DFT results

With SevenNet-0 (machine-learned potential), we obtain for EuPbTe$_{2}$ (R$\bar{3}$m, No. 166) a bulk modulus of 33 GPa.

Calculations on HfMn (Pm$\bar{3}$m, No. 221) with AM05 (remark: doubtful: the cell isn't fully relaxed) yield a bulk modulus of 176 GPa.

Calculations on InGaPSb (P3m1, No. 156) (on the lattice of InGaAsSb) with PET-OMAD-S (machine-learned potential) yield a bulk modulus of 42 GPa.

Calculations on Y$_{2}$AgCuCl$_{8}$ (P$\bar{4}$, No. 81) with SevenNet-l3i5 (machine-learned potential) yield a bulk modulus of 9 GPa.

Calculations on Zn3S2Te (P3m1) with DFT-LDA yield a bulk modulus of 71 GPa.

With r²SCAN+D3(BJ), we obtain for In4TeSeS2 (P3m1) a bulk modulus of 27 GPa.

With DFT (PBEsol), we obtain for CdZnGa$_{4}$O$_{8}$ (F$\bar{4}$3m, No. 216) a bulk modulus of 178 GPa.

Calculations on Ga7PAs6 (R3) with GFN1-xTB (tight binding) yield a bulk modulus of 57 GPa.

Calculations on In$_{3}$Al$_{4}$As$_{3}$Sb$_{4}$ (R3m, No. 160) with PET-OMAD-S (machine-learned potential) yield a bulk modulus of 51 GPa.

Calculations on Sc2BiFeO6 (R3) with PET-OMat-S (machine-learned potential) yield a bulk modulus of 143 GPa.

With DFT (PBE), we obtain for Ge$_{2}$SSe (R$\bar{3}$m, No. 166) a bulk modulus of 62 GPa.

With MACE-MPA-0 (machine-learned potential), we obtain for ZnHgSSe (R3m, No. 160) a bulk modulus of 53 GPa.

With PET-OMat-S (machine-learned potential), we obtain for CsBa$_{2}$PCl$_{2}$ (P$\bar{6}$m2, No. 187) a bulk modulus of 23 GPa.

With DFT (PBEsol), we obtain for SrMgSi (P4/nmm) a bulk modulus of 45 GPa.

With GFN1-xTB (tight binding), we obtain for rock-salt VN a bulk modulus of 159 GPa. In experiments on VN (B1, Fm-3m), the bulk modulus is 268 GPa (film on MgO substrate).

With PET-OMAD-S+D3(BJ) (machine-learned potential), we obtain for InGaSb$_{2}$ (F$\bar{4}$3m, No. 216) a bulk modulus of 50 GPa.